DFT results

According to detailed balance with unit sticking on RPBE//rev-vdW-DF2, F atom adsorbed on the Mo(111) surface (remark: the same calculation in rev-vdW-DF2 missed its lab check on binding energies) has a log10(k_des/s⁻¹) at 200 °C of -38.8, a log10(k_des/s⁻¹) at 300 °C of -29.6 and a log10(k_des/s⁻¹) at 400 °C of -23.1.